First-principles data

| Crystal | Symmetry | System | Method | Remark | Result |
|---|---|---|---|---|---|
| Nb2Co3Cu | Ama2 | (010) facet, 4.1 Å film | PBEsol | - | DOS near E_F (about ±0.2 eV) 1.203 states/eV per atom; spin polarisation in the vicinity of the Fermi level -9.91 %; maximum local spin moment 1.068 μB |
| NbW3Mo | Fmm2 | - | PBEsol | - | Θ_D (elastic) 381.0 K |
| La8As3Se5 | R-3m | neutral Se vacancy (site 1 of 3), 32-atom cell, from the pure elements | HSE06 | doubtful: it includes the strain energy of another functional's geometry | ΔE_f 4.86 eV |
| TlMo2O2Cl7 | Pmmn | neutral Cl vacancy (site 1 of 3), 24-atom cell | r2SCAN+rVV10 | - | average outward breathing displacement of the defect's nearest neighbours 0.152 angstrom; largest displacement magnitude among host-lattice atoms 0.468 angstrom |
| magnesium diboride (MgB2) | - | (10-11) thin film, about 11 Å thick | HSE06 | - | work function Φ 3.40 eV |
| NbMoN2 | Pmma | neutral Mo vacancy, 32-atom cell | PBEsol | - | DOS near E_F (about ±0.4 eV) 0.374 states/eV per atom |
| ordered BaZnSi0.5Sn0.5 | P-6m2 | (11-20) facet, 6.7 Å film | HISS | doubtful | electron affinity (EA) 3.25 eV |
| Y2Pd9Te | P4/mmm | Pt substituting for Pd (site 2 of 4), 1 in 36 | r2SCAN+D3(BJ)-ATM | doubtful: it includes the strain energy of another functional's geometry | ΔE_sub -0.28 eV |
| Fe4IrAl5 | - | (110) thin film, about 8 Å thick | BEEF-vdW | - | DOS near E_F (about ±0.2 eV) 0.767 states/eV per atom; spin polarisation in the vicinity of the Fermi level -49.58 %; maximum local spin moment 2.063 μB |
| Lu5ScIrO12 | P1 | - | r2SCAN | doubtful | CBM effective mass 1.63 m0 |
| ZrRhAl2 | P4/mmm | Ga substituting for Al, 1 in 16 | PBEsol | - | ΔE_sub 0.25 eV |
| scheelite-type scandium orthovanadate | I41/a | (001) facet, 5.3 Å film | HSE06 | - | average nearest-neighbor distance 1.759 angstrom; geometric slab thickness excluding atomic radii 4.433 angstrom; shortest interatomic contact 1.668 angstrom |
| dicalcium stannate (Ca2SnO4) | Imma | Pb substituting for Sn, 1 in 4 | WC | doubtful: it includes the strain energy of another functional's geometry | ΔE_sub 2.41 eV |
| Ta5Nb2N7 | P-6m2 | - | PET-OMAD-S (machine-learned potential) | - | ΔE_f -1.36 eV/atom |
| Cu2Sb-type manganese aluminum germanide | P4/nmm | Ga substituting for Al, 1 in 8 | rev-vdW-DF2 | doubtful: it includes the strain energy of another functional's geometry | ΔE_sub 0.33 eV |
| Hf3Co4Si4 | Immm | - | OFR2 | - | DOS near E_F (about ±0.4 eV) 0.636 states/eV per atom |
| Na4SnSe4 | P-421c | (001) facet, 14.5 Å film | TM | - | electron affinity (EA) 3.88 eV |
| Fe3Co2Ni | P4mm | - | r2SCAN | - | DOS near E_F (about ±0.2 eV) 0.814 states/eV per atom; spin polarisation in the vicinity of the Fermi level -70.19 %; maximum local spin moment 2.789 μB |
| Fe3N2 | Pnma | (100) surface, 5.7 Å film | HISS | - | magnetic moment per atom 1.77 μB per atom |
| MgZrCo2 | Fm-3m | - | PBEsol | - | volume 14.1 A^3/atom |
| SrYAgSe3 | C2/m | - | r2SCAN | - | cell parameter a 18.12 angstrom; unit-cell edge length b 4.128 angstrom; lattice parameter c 8.646 angstrom |
| ordered Y4BiTe0.5S2.5 | Immm | - | SevenNet-0 (machine-learned potential) | - | compression modulus 79 GPa |
| ordered GeS0.5Se0.5 | P3m1 | neutral Ge vacancy (site 5 of 6), 48-atom cell, from the pure elements | HSE06 | doubtful: it includes the strain energy of another functional's geometry | ΔE_f -0.37 eV |
| Ca3Ir2Ge4 | C2/m | - | HSE06 | - | DOS near E_F (about ±0.2 eV) 0.349 states/eV per atom |